DFT results

| compound | space group | method | remark | energy of mixing from SrZrAs2O8 and SrZrSb2O8 in the C2/m structure [meV/atom] |
|---|---|---|---|---|
| SrZrSbAsO8 | Cm | r2SCAN+rVV10 | doubtful: the cell and its end members may not have kept one structure | 62.28 |